{"compound": "atomic oxygen on the Co(0001) surface following a 100 L O2 exposure at 250 K", "method": "kinetic Monte Carlo on BEEF-vdW (Quantum ESPRESSO, lattice side: 14)", "O adatom coverage [ML]": 0.36}
{"compound": "oxygen on Ti(0001), after 100 L of O2 at 350 K", "method": "kinetic Monte Carlo on PET-MAD (a learned potential)", "O adatom coverage [ML]": 0.69}